Calculated properties

Crystal & Space group & System & Method & Surface energy [J/m²] \\
\hline
Ga₃P₂As(112̄0) surface & P3m1, trigonal & 3.9 Å thick film & PET-MAD-S 1.6 (machine-learned potential) & 0.64 \\
Ti₂Pd₃(001) surface & Cmcm, orthorhombic & 4.6 Å thick film & MACE-MPA-0 (machine-learned potential) & 1.42 \\